Computed values

PBEsol on r2SCAN geometries gives dissolved Hf in NbAl3 (I4/mmm) (rich limits set by the pure elements or spontaneous vacancies, ignoring other compounds) (remark: the same calculation in r2SCAN missed its lab check; this route is in doubt) an activation energy for Al-vacancy-mediated diffusion at equilibrium under Nb-rich conditions, referenced to the most stable site of 2.80 eV and an equilibrium activation energy for diffusion by the Al vacancy mechanism, relative to its most stable site (Al-rich limit) of 5.63 eV.

r2SCAN meta-GGA predicts that an added boron atom in amorphous Ti37Al27C36 (in one cell, at the highest saddle of the easiest endless path, with nearby atoms Al 2.01, Al 2.03, Al 2.20, Al 2.29, Ti 2.29 Å away) (remark: a learned potential made the glass; no mode is imaginary here, as the unstable one also moves the host) has a ν_min of the three B modes (host fixed) of 183 cm⁻¹, an intermediate of the three vibrational eigenfrequencies of the B atom in a static host of 475 cm⁻¹ and a boron vibrational wavenumber in the fixed host (highest of three modes) of 777 cm⁻¹.

HSE06 ΔSCF on r2SCAN+rVV10 geometries gives an N atom (in C4H13N2Si; bonded to 2 C and Si) of the adsorbed product of the step SiH(NMe2)3 → SiH(NMe2)2* + NMe2* on ZnO(10-10) (wurtzite, clean surface) (adsorbed at an areal density of 0.75/nm²) (remark: not checked against measurements; the product may have lower forms) a N 1s core-electron binding energy shift (ΔCEBE) from N attached to 2 C and one Si in gaseous (Me2N)3SiH of 0.81 eV.

r2SCAN+rVV10 gives the etch step *CoF + *F → CoF2(g) (the Co is an adatom, and takes F from the terrace) on Co(0001) whose terrace holds 1.2 F atoms per nm² (A = 0.84 nm² per surface cell) a net Bader charge on the reacting F atom at the saddle point of -0.73 e.

TASK on r2SCAN geometries predicts that Mg-doped SiGe (F-43m, 3.7×10²⁰ cm⁻³, 1.56% of Ge sites substituted) (chemically ordered alloy, periodic neutral impurities, r2SCAN lattice of the undoped host, spin-orbit coupling neglected) (remark: not checked against measurements; its carriers are neither clearly free nor bound; the valence band edge is ill-defined) has a theoretical mean energy of the minority-spin in-gap impurity band above the valence band maximum of 0.15 eV, a theoretical onset of the impurity band in the gap (minority spin, VBM set to zero) of -0.01 eV, a theoretical top of the spin-down (minority) in-gap impurity band, referenced to the valence band top of 0.32 eV, a percentage occupancy of the spin-down (minority) impurity band in the gap of 17 %, a proportion of the impurity-induced minority-spin gap states residing on magnesium of 4 % and a degree of localisation of the minority-spin in-gap impurity band on the atoms neighbouring Mg of 28 %.

transition-state theory on PBEsol predicts that a single adatom of Zr at a step of type A (square microfacet) on Hf(0001) (remark: the same calculation in r2SCAN+rVV10 missed its lab check on barriers) has a step-edge diffusion hop rate per path along the lower side of the step at 25 °C of 140 s⁻¹, a step-edge diffusion hop rate per path along the lower side of the step at 100 °C of 17000 s⁻¹, a step-edge diffusion hop rate per path along the lower side of the step at 250 °C of 4e+06 s⁻¹ and a step-edge diffusion hop rate per path along the lower side of the step at 400 °C of 8.3e+07 s⁻¹.

r2SCAN+rVV10 gives the reaction Br(surface) + 1/2 F2(g) → F(surface) + 1/2 Br2(g) on Si(100)-(2×1), with one Br on each dimer atom, after replacing 5.1 Br per nm² by F (1.18 nm² cell) (remark: this method missed its lab check on metals) a ΔE_r averaged over coverage from 0 to this value of -2.42 eV.

PBEsol ΔSCF on r2SCAN+rVV10 geometries predicts that a surface Hf atom (bonded to 6 O, and to O of the adsorbate; 1.4 Å below the adsorbate-free surface's top heavy atom; one of 2 alike) beside reacted EtCOOH (split into C3H5O2 (on Hf) and H (on O)) on pristine (-111) facet of m-HfO2 (adsorbed at an areal density of 0.76/nm²) (remark: its lab check passed, but had no case like this; its calibration, in a metal, may not carry over; other products may be lower; less sure for a transition metal in a compound) has an E_B(Hf 4f7/2) (adsorbate-free surface E_vac = 0, calibrated to one experimental line) of 21.22 eV.

HSE06 hybrid DFT predicts that the aluminum–scandium complex (Al_Mg–Sc_Mg) in MgO (charge +1, spin 1/2, about C2v symmetry, nucleus: O with 1 Al at 1.93 Å, 4 Mg at 2.05 to 2.35 Å and 1 Sc at 2.20 Å, 2.2 Å from the atom with the most spin, mean of 2 alike) has a ¹⁷O Fermi contact term of -12.3 MHz, a ¹⁷O dipolar hyperfine coupling T (A∥ = a_iso + 2T) of -3.08 MHz, a ¹⁷O quadrupole coupling constant of -1.33 MHz, an asymmetry parameter η of 0.76, an integrated spin magnetization in the atom's Voronoi volume of 0.035 electrons and a net s-electron spin within the atom's projector augmented-wave sphere of 0.001 electrons.

r2SCAN+rVV10//rev-vdW-DF2 predicts that the reaction Ir(hfac)(CO)2(g) + 5/4 N2H4(g) → Ir(s) + CF3CHO(g) + 2 HCN(g) + 3 CO(g) + 1/4 N2(g) + 3 HF(g) (hfac: hexafluoroacetylacetonate) (remark: this method missed its lab check, putting depositions too far uphill) has a reaction energy without zero-point or thermal corrections of 3.97 eV, a ΔG at 200 °C with each gas at 1 bar of -1.93 eV, a ΔG at 300 °C with each gas at 1 bar of -3.03 eV and a ΔG at 400 °C with each gas at 1 bar of -4.12 eV.

r2SCAN meta-GGA predicts that a Ga atom (neighbours O at 1.82, 1.82, 1.84 and 1.93 Å; nearest metal Zn at 2.82 Å; 3.68 Å from the defect) at an O vacancy (charge +2; the missing O was bonded to 1 In, 1 Ga and 2 Zn; nearest metals Ga at 2.0 Å, Zn at 2.1 Å, Zn at 2.5 Å, In at 2.7 Å and Ga at 3.5 Å) in amorphous mixed oxide of indium, gallium and zinc in the atomic proportions 1:3:2 (remark: not checked against measurements; a learned potential made the glass; includes a lasting rearrangement of the glass; without the cell's charged background, about 0.2 eV higher per unit of positive charge; with the core hole its sign may differ) has a Ga 1s XPS binding energy shift (initial-state approximation) referenced to the mean of all Ga sites in the defect-free film of 0.21 eV and a Ga 1s binding energy shift in the initial-state approximation, relative to the same atom without the defect of 0.98 eV.

binary-encounter-Bethe (BEB) theory on G0W0 levels//ωB97X-D3(BJ) predicts that gaseous ZnCl(Me-amd) (name: chloro(N,N'-dimethylacetamidinato)zinc) (remark: not checked against measurements) has a total electron-impact ionization cross section Q_ion(10 eV) of 0.268 Å², a total electron-impact ionization cross section Q_ion(12 eV) of 1.03 Å², a total electron-impact ionization cross section Q_ion(15 eV) of 3.08 Å², a total electron-impact ionization cross section Q_ion(20 eV) of 7.39 Å², a total electron-impact ionization cross section Q_ion(30 eV) of 13.7 Å² and a total electron-impact ionization cross section Q_ion(50 eV) of 19.4 Å².

LAK on r2SCAN geometries gives an H atom (neighbours Zn at 1.75 Å (which has 3 O), In at 2.20 Å (4 O); nearest O at 2.38 and 2.74 Å) at interstitial H (charge 0; as H on metal; nearest metals Zn at 1.8 Å, In at 2.2 Å, In at 2.8 Å, In at 3.0 Å and Zn at 3.1 Å) in amorphous In-Zn oxide (In:Zn = 5:1) (remark: a learned potential made the glass; the structure isn't a minimum in HSE06; this form is never the stable one in HSE06) a s-channel spin population in the atom's projector augmented-wave sphere of 0.184 electrons.

r2SCAN meta-GGA predicts that Nb on Ga's site in CuAu-I ordered InGaAs2 (P-4m2) (an ordered alloy, in its lowest form at each charge) (remark: not checked against measurements) has a relaxation volume of the defect with charge +1, electron chemical potential at the VBM of 8.8 Å³, a relaxation volume at charge +1, Fermi level at the bottom of the conduction band of 24.2 Å³, a change in formation energy per unit tensile biaxial strain in the (001) plane for charge state +1 with the Fermi level at the valence band maximum of -88 meV/% and a slope of defect formation energy vs. tensile strain, uniaxial stress loading along tetragonal [100], charge +1, Fermi level at VBM of -43 meV/%.

HSE06 hybrid DFT predicts that interstitial oxygen near the interface between amorphous Al2O3 and the underlying amorphous InGaZnO4 (distance to interface 1 = 4.4 Å, in a-InGaZnO4, CN(O) = 2 at q = +2, CN(Ga) = 2 and CN(Zn) = 1 at q = -2) (remark: one site in one model; includes a wider rearrangement of the stack; the defect moves or rebonds away from this site; not converged with the cell's size; this method missed its lab check) has a U_eff = E(q+1) + E(q−1) − 2E(q) at q = -1 of -0.41 eV.

DFT (PBEsol) gives the band of the wag of CH2 bonded to O and Ru (one mode per cell) at the reacting site after the step OMe* → H2C=O* + H* (earlier: OMe is adsorbed alone) on pristine Ru(0001) (A_cell = 1.0 nm²) (remark: such values missed their lab check in r2SCAN+rVV10; the product may have lower forms) a wave number (harmonic) of 1088 cm⁻¹.

r2SCAN meta-GGA predicts that the lithium–silicon complex (Li_Ga–Si_Ga) in GaN (charge 0, Cs symmetry, local vibrational mode: the 9th highest of 11, in a phonon gap) (remark: its lab check passed, but had no case like this) has a wave number within the harmonic approximation of 400 cm⁻¹ and an ω_harm (defect ²⁸Si → ³⁰Si) of 394 cm⁻¹.

r2SCAN meta-GGA gives AlP (F-43m, #216) (tensile loading in the [111] direction, uniaxial stress state) a true stress σ at a tensile strain of 1% of 1.62 GPa, a true stress σ at a tensile strain of 2.5% of 4.00 GPa, a true stress σ at a tensile strain of 5% of 7.79 GPa, a true stress σ at a tensile strain of 7.5% of 11.3 GPa, a true stress σ at a tensile strain of 10% of 14.2 GPa and a true stress σ at a tensile strain of 12.5% of 16.5 GPa.

PBEsol on r2SCAN geometries predicts that N on C's site (2.1 Å into the electrode from the electrode's outer plane; nearest its centre are N at 0.0 Å, Ti at 2.0 Å and Ti at 2.0 Å) in a stack of Ti3AlC(001)/m-HfO2(001)/Ti3AlC(001) stack (remark: atoms' shifts narrowly missed their lab check; one small model of the interface; the stack's own moments are left out) has an average initial-state Ti 2p BE shift due to the defect for 4 atoms 2.0 Å from its center of 0.11 eV, a change in Ti 2p binding energy on introducing the defect (initial-state model, single atom, lower in value of 2 kinds of site 2.1 Å from the defect centre) of -0.04 eV, an initial-state contribution to the defect-induced Ti 2p binding-energy shift ΔE_B of an individual atom 2.1 Å from the defect center (algebraically higher of 2 distinct shifts at that distance) of 0.07 eV, a change in initial-state Al 2p binding energy caused by the defect at one atom 3.4 Å from its centre of -0.01 eV, an average initial-state Al 2p BE shift due to the defect for 3 atoms 3.5 Å from its center of 0.02 eV and an average initial-state Al 2p BE shift due to the defect for 4 atoms 3.6 Å from its center of 0.01 eV.

r2SCAN meta-GGA predicts that silver diffusion by exchange with a vacancy in Ni2Si (Pnma, #62) (Ni-site species + V_Ni pair, cell setting b < a < c, chemical-potential range cut off by elemental precipitation or spontaneous vacancies, stability against other compounds not imposed) (remark: this method missed its lab check; diffusion in real samples may be far faster) has a diffusion activation energy at the equilibrium vacancy concentration under Ni-rich conditions of 2.21 eV and a diffusion activation energy at the equilibrium vacancy concentration under Si-rich conditions of 1.42 eV.

HSE06 on r2SCAN+rVV10 geometries predicts that ZrO2:(La,W) in the polar Pca2₁ phase, on 12.5% and 6.25% of cation sites respectively (stress-free, single Zr26La4W2O64 special quasirandom structure, collective polarization reversal through the Pbcm intermediate with oxygen crossing the cation planes) (remark: not checked against measurements) has a switching barrier E_b of 170.9 meV per formula unit.

optB86b-vdW on r2SCAN geometries gives iridium diffusion by exchange with a vacancy in Au (Fm-3m, #225) (occupying the Au lattice site, associated with a missing Au atom) (remark: not checked against measurements) a 3D migration barrier of 1.55 eV, a highest transition-state energy among the impurity hops, referenced to the ground-state impurity–vacancy complex of 1.55 eV and a solute–vacancy binding energy (positive = attractive) of 0.02 eV.

r2SCAN on HSE06 geometries gives a manganese atom occupying a silicon lattice site (Mn_Si) in sinoite (Si2N2O) (charge -2, spin 5/2, about C1 symmetry, nucleus: Mn with 1 O at 1.92 Å and 3 N at 1.99 to 2.02 Å, part of the defect and with the most spin) (remark: not checked against measurements) a ⁵⁵Mn quadrupole coupling constant C_Q of -30.8 MHz.

RPBE gives a near-interface oxygen vacancy in the Al2O3/In-terminated InAs(001) stack (0.4 Å into the amorphous Al2O3 from interface 1, the upper cation-terminated (001) face of InAs against Al2O3, total charge 0, reaction: the O vacancy + H2 → 2 H on its cations) (remark: one path at one site in one model; the H2 is bound to the site; an end point may not be fully relaxed; may include a change elsewhere in the stack; the path dips below its start; the reactants have a lower arrangement; not checked against measurements) a forward reaction barrier of 0.09 eV and an energy change of the reaction (products minus reactants) of -0.67 eV.